According to r²SCAN, Sc3CSb (space group Pm-3m) has a permittivity at 633 nm (ε1) of 1.8 and a permittivity at 633 nm (ε2) of 8.7.